First-principles data

crystal & space group & system & functional & remark & E$_{form}$ [eV atom⁻¹] \\
\hline
MoWCoNi2Si4 & Cm & - & vdW-DF2 & - & 0.08 \\
In4Al3GaS6Se2 & - & sheet & PBEsol+D3 & doubtful: it includes the strain energy of another functional's geometry & -0.65 \\
Hf3Si & Pm-3m & - & PET-OMAD-S (machine-learned potential) & - & -0.36 \\
InAlGa3P3As2 & Cm & - & r2SCAN & - & -0.49 \\
Nb$_{4}$Mo & I4/m & - & MACE-MPA-0 (machine-learned potential) & - & -0.06 \\
La$_{3}$W$_{2}$N$_{6}$ & I4/mmm & - & PBEsol & - & -1.26 \\
Ti$_{3}$Rh & Cmcm & - & rVV10 & doubtful: it includes the strain energy of another functional's geometry & -0.42 \\
Ba3Sr & C2/m & - & r²SCAN+D3(BJ)+SOC & doubtful: it includes the strain energy of another functional's geometry & 0.03 \\